According to GGA-PBEsol, a neutral magnesium monovacancy (next to 2 Al and 10 Mg) in AlCuMg14 in No. 187 (48-atom host supercell) has a near-Fermi-level density of states (DOS, window half-width ≈ 0.4 eV) of 0.371 states/eV per atom.
According to GGA-PBEsol, Nb2Ni7 in No. 12 has an incompressibility of 240 GPa.
At the HSE level, N3Sc2Y in No. 11 shows a calculated lowest direct bandgap of 0.959 eV.
According to GGA-PBEsol, a selenium dopant on a bromine site in Br6Cs2TiTl in No. 139 (1 out of 18) has a total magnetic moment per cell of 2 μB and a largest atomic spin magnetic moment of 0.771 μB.
At the r²SCAN level, a neutral calcium monovacancy in Ca2MgP3Pt7 in No. 119 (26-atom host supercell) shows an average outward relaxation of the first-neighbor shell around the defect of -0.014 angstrom and a maximum atomic displacement in the host lattice of 0.169 angstrom.
According to r²SCAN, the Co3Ni (111) surface in No. 221 (10.0-Å-thick slab) (remark: doubtful) has a spin polarization near the Fermi level of -74.42 %.
According to r²SCAN, AsS4Sc8Se7 in No. 5 (well-separated dopants) has an a of 16.63 angstrom, a b-axis lattice constant of 11.63 angstrom, a lattice parameter c of 12.32 angstrom and a minimum distance between the two arsenic atoms of 6.427 angstrom.
According to HSE, Bi substituting for Lu in scheelite-type LuVO4 in I41/a (1 in 8) has a substitutional energy of 6.84 eV.